Q: What does r2SCAN meta-GGA give for a Zn atom (neighbours O at 1.86 and 2.00 Å; H at 1.64 Å; nearest metal Ga at 2.74 Å; 1.59 Å from the defect) at an O vacancy holding one H (charge 0; as H on metal; the missing O was bonded to 2 Ga and 1 Zn; nearest metals Zn at 1.6 Å, Ga at 1.9 Å, Ga at 2.7 Å, Zn at 2.8 Å and Zn at 3.6 Å) in low-density a-InGaZnO4 (ρ = 5.24 g/cm³) (remark: not checked against measurements; a learned potential made the glass; the isotropic part lacks core polarization; this form is never the stable one in HSE06)?
A: The A_iso(⁶⁷Zn) is 1.5 MHz, the ⁶⁷Zn hyperfine tensor eigenvalue closest to zero is -6.0 MHz, the ⁶⁷Zn hyperfine principal value (intermediate in magnitude) is -9.0 MHz and the zinc-67 principal hyperfine parameter A of largest magnitude is 19.5 MHz.

Task: estimate the LAK on r²SCAN geometries result for a Zn atom (neighbours O at 1.90, 1.98 and 2.00 Å; nearest metal Zn at 2.80 Å; 1.89 Å from the defect) with the most spin in its sphere at an O vacancy with one H 2.7 Å away (charge 0; as H on metal; the missing O was bonded to 1 In and 3 Zn; the metals nearest to the vacant site are Zn at 1.9 Å, Zn at 2.0 Å, In at 2.2 Å, Zn at 2.2 Å and Zn at 3.1 Å) in amorphous In-Ga-Zn-O (In:Ga:Zn = 5:1:6) (remark: not checked against measurements; a learned potential made the glass; it may ionize in a larger cell; the isotropic part lacks core polarization; this form is never the stable one in HSE06).
Answer: A_iso(⁶⁷Zn) 264 MHz, ⁶⁷Zn hyperfine tensor eigenvalue closest to zero 253 MHz, ⁶⁷Zn hyperfine principal value (intermediate in magnitude) 255 MHz and zinc-67 principal hyperfine parameter A of largest magnitude 283 MHz

Q: What does HSE06 on r²SCAN geometries give for a Zn atom (neighbours O at 1.92, 1.94, 1.99 and 2.05 Å; nearest metal Zn at 2.72 Å; 4.99 Å from the defect) at an O vacancy holding one H (charge 0; as H on metal; the missing O was bonded to 1 Ga and 3 Zn; nearest metals Ga at 1.7 Å, Zn at 2.0 Å, Zn at 2.8 Å, Zn at 3.1 Å and Ga at 3.5 Å) in amorphous oxide of Ga and Zn in the atomic ratio 1:2 (remark: not checked against measurements; a learned potential made the glass; the structure isn't a minimum in HSE06; it may ionize in a larger cell; the isotropic part lacks core polarization; this form is never the stable one in HSE06)?
A: The A_iso(⁶⁷Zn) is 17.9 MHz, the ⁶⁷Zn hyperfine tensor eigenvalue closest to zero is 17.5 MHz, the ⁶⁷Zn hyperfine principal value (intermediate in magnitude) is 17.7 MHz and the zinc-67 principal hyperfine parameter A of largest magnitude is 18.6 MHz.

Task: estimate the LAK on r²SCAN geometries result for a Zn atom (neighbours O at 1.90, 1.94 and 1.99 Å; H at 1.75 Å; nearest metal Zn at 2.83 Å; 1.75 Å from the defect) at an O vacancy holding one H (charge 0; as H on metal; the missing O was bonded to 1 In and 2 Zn; nearest metals Zn at 1.8 Å, Zn at 1.9 Å, In at 2.5 Å, Zn at 2.8 Å and In at 3.0 Å) in amorphous In-Ga-Zn oxide (In:Ga:Zn = 1:1:4) (remark: not checked against measurements; a learned potential made the glass; the isotropic part lacks core polarization; this form is never the stable one in HSE06).
Answer: A_iso(⁶⁷Zn) 9.3 MHz, ⁶⁷Zn hyperfine tensor eigenvalue closest to zero 7.2 MHz, ⁶⁷Zn hyperfine principal value (intermediate in magnitude) 8.8 MHz and zinc-67 principal hyperfine parameter A of largest magnitude 11.9 MHz

Q: What does LAK on r²SCAN geometries give for a Zn atom (neighbours O at 2.01, 2.01, 2.01 and 2.01 Å; nearest metal Zn at 2.72 Å; 6.38 Å from the defect) at an O vacancy holding one H (charge 0; as H on metal; the missing O was bonded to 2 Ga and 1 Zn; nearest metals Ga at 1.8 Å, Ga at 1.9 Å, Zn at 3.3 Å, Ga at 3.3 Å and Ga at 3.3 Å) in amorphous oxide of Ga and Zn in the atomic ratio 2:1 (remark: not checked against measurements; a learned potential made the glass; the structure isn't a minimum in HSE06; it may ionize in a larger cell; the isotropic part lacks core polarization; this form is never the stable one in HSE06)?
A: The A_iso(⁶⁷Zn) is 22.5 MHz, the ⁶⁷Zn hyperfine tensor eigenvalue closest to zero is 22.0 MHz, the ⁶⁷Zn hyperfine principal value (intermediate in magnitude) is 22.1 MHz and the zinc-67 principal hyperfine parameter A of largest magnitude is 23.3 MHz.

Q: What does LAK on r²SCAN geometries give for a Zn atom (neighbours O at 1.93, 1.96, 2.01 and 2.01 Å; nearest metal Zn at 2.68 Å; 3.13 Å from the defect) at an O vacancy holding one H (charge 0; as H on metal; the missing O was bonded to 1 In and 2 Zn; nearest metals Zn at 1.7 Å, Zn at 2.0 Å, In at 2.3 Å, Zn at 3.0 Å and Zn at 3.1 Å) in amorphous In-Ga-Zn-O (In:Ga:Zn = 1:1:2) (remark: not checked against measurements; a learned potential made the glass; the isotropic part lacks core polarization; this form is never the stable one in HSE06)?
A: The A_iso(⁶⁷Zn) is 3.6 MHz, the ⁶⁷Zn hyperfine tensor eigenvalue closest to zero is 2.9 MHz, the ⁶⁷Zn hyperfine principal value (intermediate in magnitude) is 3.2 MHz and the zinc-67 principal hyperfine parameter A of largest magnitude is 4.6 MHz.

Q: What does r2SCAN meta-GGA give for a Zn atom (neighbours O at 1.97, 1.98, 1.99, 2.20 and 2.33 Å; nearest metal Ga at 2.90 Å; 4.15 Å from the defect) at an O vacancy with one H 2.5 Å away (charge 0; as H on metal; the missing O was bonded to 2 Ga and 1 Zn; the metals nearest to the vacant site are Ga at 1.7 Å, Ga at 1.8 Å, Zn at 2.4 Å, Ga at 2.9 Å and Ga at 3.1 Å) in amorphous oxide of Ga and Zn in the atomic ratio 5:1 (remark: not checked against measurements; a learned potential made the glass; the isotropic part lacks core polarization; this form is never the stable one in HSE06)?
A: The A_iso(⁶⁷Zn) is 9.3 MHz, the ⁶⁷Zn hyperfine tensor eigenvalue closest to zero is 8.5 MHz, the ⁶⁷Zn hyperfine principal value (intermediate in magnitude) is 8.7 MHz and the zinc-67 principal hyperfine parameter A of largest magnitude is 10.7 MHz.

Q: What does r2SCAN meta-GGA give for a Zn atom (neighbours O at 1.93, 1.93 and 2.08 Å; nearest metal Zn at 2.47 Å; 2.16 Å from the defect) with the most spin in its sphere at an O vacancy holding one H (charge 0; as H on metal; the missing O was bonded to 1 In and 3 Zn; nearest metals Zn at 1.7 Å, Zn at 2.0 Å, Zn at 2.2 Å, In at 2.7 Å and Zn at 3.2 Å) in amorphous In-Zn oxide (In:Zn = 1:5) (remark: not checked against measurements; a learned potential made the glass; the isotropic part lacks core polarization)?
A: The A_iso(⁶⁷Zn) is 309 MHz, the ⁶⁷Zn hyperfine tensor eigenvalue closest to zero is 296 MHz, the ⁶⁷Zn hyperfine principal value (intermediate in magnitude) is 297 MHz and the zinc-67 principal hyperfine parameter A of largest magnitude is 333 MHz.